Simulation summary

Compound	Space group	System	Theory	Remark	Result
monoclinic Pd3NiGe2Si2	Pm	-0.75% uniaxial strain along [100]	DFT (PBE)	-	calculated E_g 0.0 eV
cubic PdAu7	Fm-3m	-	PET-OMat-S (machine-learned potential)	without LO-TO splitting	highest-frequency Γ mode without LO–TO splitting 151 cm^-1
rhombohedral ordered Sr0.5Ca0.5O	R-3m	at 6 GPa	CHGNet 0.3.0 (machine-learned potential)	without LO-TO splitting	highest-frequency Γ mode without LO–TO splitting 420 cm^-1
orthorhombic IrMoO5	Amm2	-0.8% biaxial strain in the (001) plane	LAK	-	electronic density of states near the Fermi level (within about 0.2 eV) 0.237 states/eV per atom
orthorhombic MgGe3O4	Amm2	-	revPBE	-	conduction-band effective mass 0.41 m_e
GaBNSb	Pmm2	-	rev-vdW-DF2	-	distance from Sb to its farthest first-shell neighbor 2.685 Å
monoclinic SnSi6C3	Cm	+3.6% shear strain between [100] and [010]	DFT (r2SCAN)	-	average nearest-neighbor distance 1.935 Å; minimum first-shell coordination distance d_min of C 1.685 Å; distance from C to its farthest first-shell neighbor 1.933 Å
tetragonal TiAlC2	P4/mmm	-	PET-OMat-S (machine-learned potential)	-	lowest q = 0 optical phonon frequency ν_opt (minus sign if imaginary) 226.9 cm^-1